First-principles data

Crystal & Symmetry & Case & Functional & Remark & Result \\
\hline
alpha-ZrSi(010) surface & No. 62 & 7.5 Å thin film & DFT-PBE & - & DOS within ~0.2 eV of E_F 0.459 states/eV per atom \\
Nb2MoSi6 & C222 & (001) surface, 13.1 Å film & DFT-PBEsol & - & DOS within ~0.2 eV of E_F 0.586 states/eV per atom \\
NbZrS2Te2 & P2/m & - & optB88-vdW & - & DOS within ~0.2 eV of E_F 0.571 states/eV per atom \\
CrB-type CaSi(100) surface & - & 9.0 Å thin film & DFT-PBEsol & - & DOS within ~0.2 eV of E_F 0.547 states/eV per atom \\
monoclinic RhCo & No. 12 & - & DFT-PBEsol & - & DOS within ~0.2 eV of E_F 1.327 states/eV per atom; mean Fermi velocity ⟨v_F⟩ 2.741 10⁵ m/s; spin polarization P close to the Fermi level 2.42 %; maximum local spin moment 1.763 Bohr magnetons \\
cubic IrSn2(111) surface & No. 225 & 7.3 Å thin film & DFT-r2SCAN & - & DOS within ~0.2 eV of E_F 0.499 states/eV per atom \\
CoAl & - & thin film exposing the (110) face, around 10 angstroms thick, outermost aluminum swapped out for hafnium & DFT-PBE & - & DOS within ~0.2 eV of E_F 0.806 states/eV per atom \\
MnP-type NiSi & Pnma & (100) surface, 10.3 Å film & DFT-PBE & - & DOS within ~0.2 eV of E_F 0.413 states/eV per atom \\
β-Co(110) surface & - & 4.9 Å thin film & DFT-PBE & - & DOS within ~0.2 eV of E_F 1.195 states/eV per atom; spin polarization P close to the Fermi level -72.56 %; maximum local spin moment 1.832 Bohr magnetons \\
orthorhombic Pt2GeSi(100) surface & No. 31 & 3.6 Å thin film & DFT-PBEsol & - & DOS within ~0.2 eV of E_F 0.531 states/eV per atom \\
AuGaS2 & R3m & sheet, 2 layers & revPBE+D3(BJ) & - & DOS within ~0.2 eV of E_F 0.231 states/eV per atom \\
FeRu3 & - & (0001) film, about 8 Å thick & DFT-PBEsol & doubtful & DOS within ~0.2 eV of E_F 1.327 states/eV per atom \\
orthorhombic MoRuN2(100) surface & No. 58 & 9.9 Å thin film & DFT-PBE & - & DOS within ~0.2 eV of E_F 0.660 states/eV per atom \\
B2 IrAl & Pm-3m & (110) surface, 14.8 Å film & DFT-PBE & - & DOS within ~0.2 eV of E_F 0.265 states/eV per atom \\
tetragonal LiSc & No. 123 & - & r2SCAN+rVV10 & - & DOS within ~0.2 eV of E_F 1.011 states/eV per atom; mean Fermi velocity ⟨v_F⟩ 3.214 10⁵ m/s \\
TaAl3 & - & thin film exposing the (100) face, around 8 angstroms thick, outermost aluminum swapped out for indium & DFT-r2SCAN & - & DOS within ~0.2 eV of E_F 0.597 states/eV per atom \\
ScInN2 & - & thin film exposing the (11-20) face, film thickness ~8 Å, {110}-oriented with respect to the parent cubic axes, As in place of the outermost N & rev-vdW-DF2 & - & DOS within ~0.2 eV of E_F 0.370 states/eV per atom \\
L12 LiAl3 & - & - & DFT-PBE & - & DOS within ~0.2 eV of E_F 0.317 states/eV per atom; mean Fermi velocity ⟨v_F⟩ 11.96 10⁵ m/s \\
rock-salt ScS(001) surface & - & 10.3 Å thin film & DFT-PBE & - & DOS within ~0.2 eV of E_F 0.640 states/eV per atom \\
orthorhombic TaWMo & No. 42 & - & DFT-PBEsol & - & DOS within ~0.2 eV of E_F 0.471 states/eV per atom; mean Fermi velocity ⟨v_F⟩ 7.771 10⁵ m/s \\
orthorhombic Ag2CuSn(100) surface & No. 31 & 4.6 Å thin film & DFT-r2SCAN & doubtful & DOS within ~0.2 eV of E_F 0.481 states/eV per atom \\
TiN(110) surface & - & 9.0 Å thin film & DFT-PBE & - & DOS within ~0.2 eV of E_F 0.403 states/eV per atom \\
monoclinic TiMoGe2Si2(100) surface & No. 5 & 4.2 Å thin film & DFT-PBEsol & - & DOS within ~0.2 eV of E_F 0.488 states/eV per atom \\
TiMnSi2 & Pmn21 & (100) surface, 5.6 Å film & DFT-PBEsol & - & DOS within ~0.2 eV of E_F 0.769 states/eV per atom; spin polarization P close to the Fermi level -27.64 %; maximum local spin moment 1.779 Bohr magnetons \\
tetragonal SnCuO2 & No. 99 & - & PBE+D3+U+SOC & - & DOS within ~0.2 eV of E_F 0.486 states/eV per atom; mean Fermi velocity ⟨v_F⟩ 3.027 10⁵ m/s \\
orthorhombic WMo2(010) surface & No. 65 & 6.6 Å thin film & DFT (LDA) & - & DOS within ~0.2 eV of E_F 0.844 states/eV per atom \\
monoclinic PtNi6(100) surface & No. 12 & 14.9 Å thin film & DFT (LDA) & - & DOS within ~0.2 eV of E_F 1.659 states/eV per atom; spin polarization P close to the Fermi level -72.50 %; maximum local spin moment 0.758 Bohr magnetons \\
W3SiGe5 & Fmm2 & (010) surface, 21.2 Å film & DFT-PBE & - & DOS within ~0.2 eV of E_F 0.495 states/eV per atom \\
orthorhombic PdNiGeSi(110) surface & No. 25 & 9.4 Å thin film & DFT-r2SCAN & - & DOS within ~0.2 eV of E_F 0.270 states/eV per atom \\
orthorhombic ZrTiSi4(010) surface & No. 38 & 9.0 Å thin film & RPBE & - & DOS within ~0.2 eV of E_F 0.488 states/eV per atom \\
Ni3Cu3Al2 & R-3m & (11-20) surface, 6.1 Å film & r2SCAN+rVV10 & - & DOS within ~0.2 eV of E_F 0.564 states/eV per atom \\
HfTi3 & Imm2 & (100) surface, 6.0 Å film & revPBE & doubtful & DOS within ~0.2 eV of E_F 1.190 states/eV per atom \\